Calculated properties

## substitutional tin (Sn_Ga) with additional hydrogen near the a-Al2O3/a-InGa3Zn2O8 heterointerface, 0.7 Å from interface 1 on the amorphous InGa3Zn2O8 side
DFT-HSE06 results
remark: one site in one model; the glass itself may hold the carrier; an unsure charge correction; this method missed its lab check
transition level above valence band of amorphous InGa3Zn2O8 (+2/0): 2.76 eV